Computed values

[PBEsol] shcherbinaite (V2O5), +0.5% biaxial strain parallel to (100): hole mass (harmonic mean over directions) = 3.066 m_e, energy relative to the unstrained cell = 0.131 meV/atom, mean in-plane stress, positive in tension = 0.508 GPa
[PBEsol] LuNbO4 (space group Cmmm) (remark: doubtful): hole mass (harmonic mean over directions) = 2.365 m_e
[GLLB-SC] ordered GeSe0.5Te0.5, ultrathin sheet, uniaxial strain of +1% in the sheet plane, transverse to the shortest primitive vector: hole mass (harmonic mean over directions) = 0.186 m_e
[PBE] hawleyite (CdS), at a pressure of 4 GPa: hole mass (harmonic mean over directions) = 0.300 m_e; vs experimental value: CdS (wurtzite, P63mc) at ambient pressure: hole mass = 0.8 m_e
[optB88-vdW] 3R-MoTe2: hole mass (harmonic mean over directions) = 1.322 m_e
[GLLB-SC] ordered W0.5Mo0.5Se2, ultrathin sheet: hole mass (harmonic mean over directions) = 0.518 m_e
[PBE] cubic perovskite CsCdF3, +2% biaxial strain parallel to (111) (remark: doubtful): hole mass (harmonic mean over directions) = 1.160 m_e
[vdW-DF-cx] Bi2FeAlO6 (space group R3), +3% biaxial strain in the (0001) plane, other dimensions held (remark: not the ground state; doubtful): hole mass (harmonic mean over directions) = 4.463 m_e
[PBE+D3(BJ)] O2 Sn1 Zn1 (space group P4mm, tetragonal), at a pressure of 2 GPa (remark: doubtful): hole mass (harmonic mean over directions) = 0.600 m_e
[PBE+D3(BJ)] Al1 B2 N2 P1 (space group Cm, monoclinic) (remark: doubtful): hole mass (harmonic mean over directions) = 0.515 m_e
[GFN1-xTB (tight binding)] Ge1 N4 Si2 (space group Pm, monoclinic), -1% [001] uniaxial strain: hole mass (harmonic mean over directions) = 1.995 m_e, energy relative to the unstrained cell = 0.685 meV/atom, uniaxial stress, positive in tension = -1.845 GPa
[r²SCAN] BaSrTi2O6 (space group P4/mmm), +2.4% uniaxial strain along [100]: hole mass (harmonic mean over directions) = 1.203 m_e, energy relative to the unstrained cell = 6.454 meV/atom, uniaxial stress, positive in tension = 6.913 GPa
[PBEsol] Nb1 O5 V1 (space group Cm, monoclinic), -3.6% biaxial strain parallel to (001) (remark: doubtful): hole mass (harmonic mean over directions) = 1.855 m_e
[r²SCAN] Zn4SnSiO8 (space group I-4) (remark: doubtful): hole mass (harmonic mean over directions) = 3.150 m_e
[PBE] K2MgPbO4 (space group F-43m) (remark: doubtful): hole mass (harmonic mean over directions) = 3.810 m_e
[PBE] Ga1 In5 P6 (space group P3m1, trigonal): hole mass (harmonic mean over directions) = 0.147 m_e